First-principles data

tetragonal ordered Ta0.5Nb0.5Se4 [P422, tetragonal], sulfur-on-selenium substitution (S_Se), 6.25% S; r2SCAN (remark: doubtful: the cells may differ in a second way, such as a distortion that only some of them made, so their differences needn't come from the stated change); density of states within about 0.4 eV of the Fermi level: 0.253 states/eV per atom
tetragonal SrPtCuAs2 [P4/nmm, tetragonal], neutral arsenic interstitial (As_i), 30-atom cell; r²SCAN+SOC; density of states within about 0.4 eV of the Fermi level: 0.276 states/eV per atom
Mn5Si3-type Zr5Si3 [P63/mcm, hexagonal], zinc-on-silicon substitution (Zn_Si), 1 in 12; r2SCAN; density of states within about 0.4 eV of the Fermi level: 0.499 states/eV per atom
double perovskite Ca3ReO6, tantalum-on-rhenium substitution (Ta_Re), 1 in 4; r²SCAN+D3(BJ); density of states within about 0.4 eV of the Fermi level: 0.239 states/eV per atom; spin polarisation near the Fermi level: 72.57 %; net spin moment of the cell: 2 μB; largest spin moment on one atom: 0.394 μB
Ba2ZrCrO6 [Fm-3m], Mo substituting for Cr, 1 in 4; r²SCAN+rVV10; density of states within about 0.4 eV of the Fermi level: 0.190 states/eV per atom; spin polarisation near the Fermi level: 99.56 %; net spin moment of the cell: 8 μB; largest spin moment on one atom: 2.293 μB
monoclinic Nb3WSeTe7 [Cm, monoclinic], tantalum-on-niobium substitution (Ta_Nb) (site 2 of 3), 1 in 9; rVV10; density of states within about 0.4 eV of the Fermi level: 0.651 states/eV per atom
famatinite Cu3SbS4 [I-42m, tetragonal], rhenium-on-copper substitution (Re_Cu) (site 1 of 2), 1 in 12; r2SCAN; density of states within about 0.4 eV of the Fermi level: 0.330 states/eV per atom
hexagonal Y5Si3 [P63/mcm, hexagonal]; PBEsol; density of states within about 0.4 eV of the Fermi level: 0.682 states/eV per atom
cubic TiRuNiAl [F-43m, cubic], manganese-on-nickel substitution (Mn_Ni), 1 in 8; PBEsol; density of states within about 0.4 eV of the Fermi level: 0.583 states/eV per atom
orthorhombic Zr6NbRh5 [Immm, orthorhombic]; HSE06; density of states within about 0.4 eV of the Fermi level: 0.586 states/eV per atom
trigonal Zr3Ir2RhAl3 [P31m, trigonal]; TM; density of states within about 0.4 eV of the Fermi level: 0.581 states/eV per atom
Co3Pd2 [P63/mmc]; r2SCAN; density of states within about 0.4 eV of the Fermi level: 0.754 states/eV per atom; spin polarisation near the Fermi level: -63.14 %; largest spin moment on one atom: 2.112 μB